Calculated properties

At the vdW-DF-cx level, monoclinic La3Pd2Sn4 (010) (C2/m) (9.4 Å thick film) (remark: doubtful: it includes the strain energy of another functional's geometry) shows a surface energy σ of 1.22 J m-2. At the PBEsol level, monoclinic InAlSb2 (010) (Cm) (11.2 Å thick film) shows a surface energy σ of 0.41 J m-2. At the HISS level, orthorhombic AgCu5 (010) (Amm2) (7.9 Å thick film) (remark: doubtful: it includes the strain energy of another functional's geometry) shows a surface energy σ of 1.28 J m-2. At the PET-MAD-S 1.6 (machine-learned potential) level, the (010) surface of BeZnTe2 (Pmc21) (14.3 Å film) shows a surface energy σ of 0.37 J m-2. At the r2SCAN+SOC level, tetragonal Ca2PdIn (110) (P4/mmm) (9.9 Å thick film) shows a surface energy σ of 0.69 J m-2. At the r2SCAN level, tetragonal NiZrGeAs (100) (P4/nmm) (7.4 Å thick film) shows a surface energy σ of 1.57 J m-2. At the r2SCAN level, hexagonal LaRhIn (10-10) (P-62m) (6.5 Å thick film) shows a surface energy σ of 1.08 J m-2. At the HSE06 level, cubic AuNiSb (110) (F-43m) (10.6 Å thick film) (remark: doubtful: it includes the strain energy of another functional's geometry) shows a surface energy σ of 0.92 J m-2. According to r2SCAN, the (001) surface of LuAlO3 (Pnma) (7.6 Å film) has a surface energy σ of 1.89 J m-2. According to PET-OMat-S (machine-learned potential), orthorhombic TiNbMoCo (010) (Imm2) (8.5 Å thick film) has a surface energy σ of 2.05 J m-2. According to HSE12s+SOC, monoclinic Cu2HgSiS3Se (010) (Cm) (15.5 Å thick film) (remark: doubtful: it includes the strain energy of another functional's geometry) has a surface energy σ of 0.41 J m-2. According to LDA, rhombohedral SrAu6Ge (11-20) (R-3m) (17.1 Å thick film) (remark: doubtful: it includes the strain energy of another functional's geometry) has a surface energy σ of 1.22 J m-2. At the PET-OMat-S (machine-learned potential) level, trigonal Pb2SnSTe2 (11-20) (P3m1) (11.0 Å thick film) shows a surface energy σ of 0.28 J m-2. At the r2SCAN level, tetragonal HfZrNb2Sn2 (100) (I4mm) (6.0 Å thick film) shows a surface energy σ of 2.03 J m-2. At the PBEsol level, tetragonal BaAgGaGe2 (100) (I-4m2) (6.9 Å thick film) shows a surface energy σ of 0.73 J m-2. At the BEEF-vdW level, trigonal RaAs2O6 (10-11) (P-31m) (3.5 Å thick film) (remark: doubtful: it includes the strain energy of another functional's geometry) shows a surface energy σ of 0.35 J m-2. At the LDA level, tetragonal Rb4OBr2 (100) (I4/mmm) (8.1 Å thick film) shows a surface energy σ of 0.25 J m-2. According to AM05, cubic Na3NbSe4 (001) (I-43m) (11.0 Å thick film) (remark: doubtful: it includes the strain energy of another functional's geometry) has a surface energy σ of 0.19 J m-2. At the PBEsol level, rhombohedral Rh3Al4 (0001) (R-3m) (6.7 Å thick film) shows a surface energy σ of 1.67 J m-2. At the PBEsol level, tetragonal LaMnRuP2 (100) (I-4m2) (8.0 Å thick film) shows a surface energy σ of 1.78 J m-2. At the MACE-MPA-0 (machine-learned potential) level, the (001) surface of Ag6Al (C2/m) (6.3 Å film) shows a surface energy σ of 0.86 J m-2. According to HSEsol, monoclinic Pd8SbP2 (100) (C2/m) (3.5 Å thick film) (remark: doubtful: it includes the strain energy of another functional's geometry) has a surface energy σ of 1.49 J m-2. At the r2SCAN+D4 level, orthorhombic FrCuO2 (100) (Cmcm) (11.0 Å thick film) shows a surface energy σ of 0.26 J m-2. At the MACE-MPA-0 (machine-learned potential) level, tetragonal LaPd7As2 (100) (I4/mmm) (4.1 Å thick film) shows a surface energy σ of 0.98 J m-2.